Computed values

| Compound | Symmetry | Theory | Magnetic moment [μB/atom] |
|---|---|---|---|
| tetragonal CrV₂O₄ | No. 91 | r2SCAN+U | 0.00 |
| monoclinic TiSiP₂N₆ | No. 15 | DFT-r2SCAN | 0.00 |